Simulation summary

Si(110) surface with all other sites capped by H, band of the Si-H stretch of SiH bonded to three Si (one mode per cell) at the reacting site after the step Si2H6(g) → SiH3* + SiH3* (at two bonded surface atoms (bare Si and bare Ge)), 1.3 nm² supercell
functional: r²SCAN+rVV10
remark: not checked against measurements; the product may have lower forms
IR intensity per cell with the field normal to the surface: 6.8 km/mol

amorphous In-Ga-Zn oxide (In:Ga:Zn = 2:1:1), O atom (bonded to 3 In and 1 Zn; 3.12 Å from the defect) at interstitial H (charge +1; as a hydroxyl; nearest metals Zn at 2.5 Å, In at 2.6 Å, Zn at 2.7 Å, Ga at 2.9 Å and Zn at 2.9 Å)
functional: HSE06 on r²SCAN geometries
remark: such values missed their lab check; a learned potential made the glass; includes a lasting rearrangement of the glass
¹⁷O C_Q: 2.87 MHz

PtAl2 (Fm-3m), suspended 0.46 nm diameter [110]-oriented nanowire, 4 atoms per unit cell, composition Al3Pt
functional: r2SCAN
mean relative bond-length change Δd/d_0 on relaxing the ideal bulk-truncated structure: -5.7 %
maximum transverse internuclear separation d_max in the wire: 3.5 Å

amorphous oxide with a metal composition of In:Ga:Zn = 1:4:1, Ga atom (bonded to 6 O; 2.66 Å from the defect) at interstitial H (charge -1; as a hydroxyl; nearest metals Ga at 2.3 Å, Ga at 2.5 Å, Ga at 2.5 Å, Ga at 2.6 Å and Ga at 2.7 Å)
functional: LAK on r²SCAN geometries
remark: such values missed their lab check; a learned potential made the glass; it may ionize in a larger cell; metals trap two of the electrons, and in HSE06 such forms are almost never as stable as charge +1
nuclear quadrupole coupling constant C_Q of ⁷¹Ga: 14.3 MHz

Ta2C (P-3m1), dissolved Re, rich limits set by the pure elements or spontaneous vacancies, ignoring other compounds
functional: r2SCAN
remark: this method missed its lab check; this route is in doubt
equilibrium activation energy for diffusion by the Ta vacancy mechanism, relative to its most stable site (Ta-rich limit): 9.01 eV
equilibrium activation energy for diffusion by the Ta vacancy mechanism, relative to its most stable site (C-rich limit): 7.91 eV

coherent epitaxial Si0.5Ge0.5 film on Si(001), Ge atom (bonded to 1 Si at 2.42 Å and 2 Ge at 2.48 to 2.53 Å; 2.0 Å from the defect's centre; 1.8 Å into the Si0.5Ge0.5 from the interface) at a Si vacancy (charge -2; 0.7 Å into the Si0.5Ge0.5 from the interface) in a stack
functional: PBEsol ΔSCF on HSE06 geometries
remark: atoms' shifts narrowly missed their lab check; one small model of the interface
final-state shift ΔE_fin(Ge 2p) relative to the defect-free Si0.5Ge0.5 interior mean: -0.10 eV

amorphous SiO2 with 4.1 OH/nm², band of the O-H stretch of hydrogen-bonded OH bonded to Hf and Si (one mode per cell) at the reacting site after the step O-H* + (O)2Hf(NEtMe)2* → (O)3Hf(NEtMe)* + HNEtMe (earlier: Hf(NEtMe)4 binds at O-H and loses NEtMe as HNEtMe, then the grafted group loses NEtMe as HNEtMe to another O-H), 1.5 nm² supercell
functional: rev-vdW-DF2
remark: one small patch, and a learned potential made the glass; the product may have lower forms
d_avg of the bonds involved in the stretching mode: 0.986 Å

β-Si3N4(0001) with 6.0 NH2 and 6.0 NH per nm², C atom (in C9H24N3Zr; bonded to 3 H and C; one of 3 alike) of the adsorbed product of the step N-H* + Zr(NEtMe)4 → N-Zr(NEtMe)3* + HNEtMe, coverage 0.67 per nm²
functional: r²SCAN+rVV10
remark: the product may have lower forms
C–H bond length: 1.09 Å
interatomic distance between bonded C atoms: 1.53 Å
vertical offset Δz from the highest non-H atom of the pre-adsorption surface: 4.3 Å

ZrB2 (P6/mmm), vacancy-assisted Ir migration, occupying the Zr lattice site, associated with a missing Zr atom
functional: RPBE on r²SCAN geometries
remark: not checked against measurements; may not be converged with the cell's size
impurity–vacancy binding energy (positive if attractive): 0.65 eV

4H-SiC, O–Si defect pair (O_i–Si_C), k-type C site, M = 0 μB (q = +2), M = 1 μB (q = +1), metastable structure at q = +2
functional: HISS
remark: one charge is never the lowest (negative U); this method missed its lab check
ε(+/2+) − E_v: 1.76 eV
E_c − ε(+/2+): 1.92 eV

Sn interstitial in a-Ru46W28N26, initial guess: largest voids, structure relaxed, mean across sites
functional: r2SCAN
remark: a learned potential made the glass
Bader partial charge of tin at rest, not at the saddle point: 0.63 e
atomic volume of Sn at its relaxed site from Bader analysis: 17.4 Å³
magnetic moment on Sn at its relaxed site: 0 Bohr magnetons
first-neighbour distance of the Sn atom at its local energy minimum: 2.44 Å

a-HfO2-coated a-In3GaZn2O8, O atom (bonded to 1 H at 0.96 Å and 3 Hf at 2.12 to 2.73 Å; bonded to the added H; 1.6 Å into the amorphous HfO2 from the interface) at interstitial H (charge +1; 0.7 Å into the amorphous HfO2 from the interface) in a stack
functional: HSE06 ΔSCF
remark: atoms' shifts narrowly missed their lab check; one small model of the interface
O 1s chemical shift relative to the same atom in the absence of the defect: 2.40 eV